| Compound | Space group | System | Theory | Remark | Result |
|---|---|---|---|---|---|
| SrYCuSe3 | Cmcm | - | vdW-DF-cx | doubtful: it includes the strain energy of another functional's geometry | formation energy -1.69 eV per atom |
| rhombohedral ordered Hg0.4Zn0.6Se0.8Te0.2 | R3m | under biaxial strain of +0.5% in the (0001) plane | SevenNet-l3i5+D3(BJ) (machine-learned potential) | - | lowest optical phonon at the zone centre (negative if imaginary) 17.04 cm⁻¹ |